Simulation summary

Crystal  Symmetry  Case  Functional  EA [eV]
KNa2P  -  (110) film, thickness t ≈ 8 Å (ordered-cell indices), Li substitution at the outermost Na sites  HSE12  2.53
(0 1 0)-oriented LaTeO4F surface  C2/m  thickness t = 7.6 Å  r2SCAN+D3(BJ)-ATM  3.90
Bi2SbGaTe6  Pm  sheet, layer count 2  MS-B86bl  4.77
(1 0 0)-oriented ordered In0.6Ga0.4As0.2Sb0.8 surface  Imm2  thickness t = 4.4 Å  AM05  3.69